Simulation summary

Within TASK, a (110) film of MgAuSb (about 11 Å thick (on the ordered crystal's own axes), with Sn for the outermost Mg) (remark: doubtful) is found to have a density of states within about 0.2 eV of the Fermi level of 0.220 states/eV per atom.
A (110) film of Zr3Fe2Rh (about 9 Å thick ({110} on the underlying cubic axes), with Ru for the outermost Fe) was studied in r2SCAN, where its density of states within about 0.2 eV of the Fermi level equals 0.581 states/eV per atom.
The (110) face of AlMn2Mo (Fm-3m) (4.1-Å-thick slab) was studied in LDA (remark: doubtful), where its density of states within about 0.2 eV of the Fermi level equals 1.094 states/eV per atom, its spin polarisation near the Fermi level equals -10.67 % and its largest spin moment on one atom equals 3.507 μB.
Within HSE06, AlInAg2Sc4 (R-3m) is found to have a density of states within about 0.2 eV of the Fermi level of 0.459 states/eV per atom.
The (001) surface of LaPd2Au (Pmma) (20.5 Å film) was studied in r2SCAN+SOC, where its density of states within about 0.2 eV of the Fermi level equals 0.353 states/eV per atom.
The (110) face of Ni5Cr (P4/mmm) (6.9-Å-thick slab) was studied in optB86b-vdW (remark: doubtful), where its density of states within about 0.2 eV of the Fermi level equals 1.653 states/eV per atom, its spin polarisation near the Fermi level equals -51.43 % and its largest spin moment on one atom equals 1.749 μB.
Within r2SCAN, the (110) surface of Co3Ni2Si5 (P4/mmm) (5.9 Å film) is found to have a density of states within about 0.2 eV of the Fermi level of 0.432 states/eV per atom.
Within BEEF-vdW, GaCuPd (I4mm) is found to have a density of states within about 0.2 eV of the Fermi level of 0.341 states/eV per atom and a mean Fermi velocity of 9.210 10⁵ m/s.
CrNb2Ta2N5 (I4mm) was studied in r2SCAN+rVV10 (remark: not the ground state), where its density of states within about 0.2 eV of the Fermi level equals 0.376 states/eV per atom, its spin polarisation near the Fermi level equals 6.92 % and its largest spin moment on one atom equals 2.639 μB.
HfZrMoZn (P4mm) was studied in r2SCAN+SOC, where its density of states within about 0.2 eV of the Fermi level equals 0.862 states/eV per atom and its mean Fermi velocity equals 3.723 10⁵ m/s.
Within r2SCAN, InAu5Ca4 (P4/mmm) is found to have a density of states within about 0.2 eV of the Fermi level of 0.546 states/eV per atom.
Within HSE06, the (110) face of ZnAg4Sc5 (P4/mmm) (9.5-Å-thick slab) is found to have a density of states within about 0.2 eV of the Fermi level of 0.761 states/eV per atom.
The (101) face of Mn5Nb4Ta (P4/mmm) (11.9-Å-thick slab) was studied in r2SCAN+SOC, where its density of states within about 0.2 eV of the Fermi level equals 0.562 states/eV per atom.
Within HSE06, the (001) face of Zn2Au5 (C2/c) (7.3-Å-thick slab) (remark: doubtful) is found to have a density of states within about 0.2 eV of the Fermi level of 0.253 states/eV per atom.
YbZnPb (P63mc) was studied in LDA (remark: doubtful), where its density of states within about 0.2 eV of the Fermi level equals 0.168 states/eV per atom.
The (100) face of SnPt2 (I4/mmm) (5.9-Å-thick slab) was studied in HSE06, where its density of states within about 0.2 eV of the Fermi level equals 0.412 states/eV per atom.
Within PBEsol, the (110) surface of CuGeP2 (I-42d) (7.5 Å film) is found to have a density of states within about 0.2 eV of the Fermi level of 0.331 states/eV per atom.
The (110) face of CuAg2Mg (Fm-3m) (8.9-Å-thick slab) was studied in HSE06, where its density of states within about 0.2 eV of the Fermi level equals 0.333 states/eV per atom.
ZnZrSc2 (P4/mmm) was studied in r2SCAN, where its density of states within about 0.2 eV of the Fermi level equals 0.986 states/eV per atom.
Within PBEsol, the (100) face of BiYLa (P4/nmm) (11.5-Å-thick slab) is found to have a density of states within about 0.2 eV of the Fermi level of 1.380 states/eV per atom.
Within r2SCAN, the (101) face of La4Ba2Sb3O2 (I4/mmm) (14.5-Å-thick slab) is found to have a density of states within about 0.2 eV of the Fermi level of 0.606 states/eV per atom.
Within r2SCAN, the (110) surface of HfTa3WC5 (I4mm) (4.5 Å film) (remark: doubtful) is found to have a density of states within about 0.2 eV of the Fermi level of 0.421 states/eV per atom.
The (001) face of Ni6Pt2Fe (C2/m) (7.2-Å-thick slab) was studied in HSE06 (remark: doubtful: the cells may be in different spin or electronic states, so their differences needn't come from the stated change), where its density of states within about 0.2 eV of the Fermi level equals 0.220 states/eV per atom, its spin polarisation near the Fermi level equals 4.63 % and its largest spin moment on one atom equals 3.420 μB.
Within AM05, a (100) slab of Al2InZn2 (thickness ≈ 10 Å, indices referred to the ordered cell, Sn substituted for the outermost In) (remark: doubtful) is found to have a density of states within about 0.2 eV of the Fermi level of 0.438 states/eV per atom.
In4PdPt2 (R-3m) was studied in r2SCAN+rVV10, where its density of states within about 0.2 eV of the Fermi level equals 0.425 states/eV per atom.
The (100) face of CoRuCaSi2 (I-4m2) (6.0-Å-thick slab) was studied in WC, where its density of states within about 0.2 eV of the Fermi level equals 0.775 states/eV per atom.
The (001) face of Mo2TaTi (Cmcm) (6.7-Å-thick slab) was studied in HSE12, where its density of states within about 0.2 eV of the Fermi level equals 0.604 states/eV per atom.
Within HSE06, the (110) face of Sc5CN4 (I4/m) (10.1-Å-thick slab) is found to have a density of states within about 0.2 eV of the Fermi level of 0.210 states/eV per atom.
Ga3La (C2/m) was studied in r2SCAN+D4, where its density of states within about 0.2 eV of the Fermi level equals 0.205 states/eV per atom.
The (100) face of HfSbTe (Immm) (9.6-Å-thick slab) was studied in r2SCAN+rVV10, where its density of states within about 0.2 eV of the Fermi level equals 0.259 states/eV per atom.
A sheet of TaTe2 (P-6m2) (2 layers) was studied in HSE06+D3(BJ), where its density of states within about 0.2 eV of the Fermi level equals 0.724 states/eV per atom.
Within HISS, the (100) face of Y2LaMg5 (I4/mmm) (13.2-Å-thick slab) is found to have a density of states within about 0.2 eV of the Fermi level of 0.763 states/eV per atom.